DFT results

## Zr2OsPtSb2 in I-42d
DFT (r2SCAN) results
5s orbital population per Sb atom (occupied states): 1.5
occupied Sb 5s band center relative to the valence band maximum: -10.04 eV
5p orbital population per Sb atom (occupied states): 3.5
occupied Sb 5p band center relative to the valence band maximum: -3.52 eV

## Li2S6UV2 in C2/m
DFT (r2SCAN) results
6d orbital population per U atom (occupied states): 2.7
5f orbital population per U atom (occupied states): 2.8
occupied U 5f band center relative to the valence band maximum: -1.16 eV
3d orbital population per V atom (occupied states): 3.7
occupied V 3d band center relative to the valence band maximum: -1.72 eV
3p orbital population per S atom (occupied states): 4.7

## As3BiCu4Sr2 in P-4m2
DFT (r2SCAN) results
3d orbital population per Cu atom (occupied states): 9.8
Cu 3d-band center vs. EF (occupied states): -3.03 eV
6s orbital population per Bi atom (occupied states): 1.8
Bi 6s-band center vs. EF (occupied states): -11.30 eV
6p orbital population per Bi atom (occupied states): 3.6
Bi 6p-band center vs. EF (occupied states): -3.55 eV

## Nb4ZnC2As in P-6m2
DFT (r2SCAN) results
4d orbital population per Nb atom (occupied states): 4.2
Nb 4d-band center vs. EF (occupied states): -3.31 eV
3d orbital population per Zn atom (occupied states): 9.9
Zn 3d-band center vs. EF (occupied states): -7.02 eV
2p orbital population per C atom (occupied states): 3.2
C 2p-band center vs. EF (occupied states): -4.64 eV

## La6SbS4 in Cmcm
r2SCAN+rVV10 results
5d orbital population per La atom (occupied states): 2.1
La 5d-band center vs. EF (occupied states): -2.71 eV
4f orbital population per La atom (occupied states): 0.2
La 4f-band center vs. EF (occupied states): -2.27 eV
5s orbital population per Sb atom (occupied states): 1.5
Sb 5s-band center vs. EF (occupied states): -9.36 eV

## InAsO4 in Pnma
DFT (r2SCAN) results
4p orbital population per As atom (occupied states): 1.2
occupied As 4p band center relative to the valence band maximum: -4.34 eV
2p orbital population per O atom (occupied states): 4.9
occupied O 2p band center relative to the valence band maximum: -2.12 eV

## Bi3Ga3Sc10 in P-62m
DFT (r2SCAN) results
3d orbital population per Sc atom (occupied states): 1.8
Sc 3d-band center vs. EF (occupied states): -1.47 eV
4s orbital population per Ga atom (occupied states): 1.3
Ga 4s-band center vs. EF (occupied states): -6.21 eV
4p orbital population per Ga atom (occupied states): 2.9
Ga 4p-band center vs. EF (occupied states): -1.71 eV

## RbTlSe in P3m1
r2SCAN+rVV10 results
4p orbital population per Rb atom (occupied states): 6.0
occupied Rb 4p band center relative to the valence band maximum: -11.17 eV
6s orbital population per Tl atom (occupied states): 1.8
occupied Tl 6s band center relative to the valence band maximum: -4.84 eV
6p orbital population per Tl atom (occupied states): 1.4
4p orbital population per Se atom (occupied states): 4.8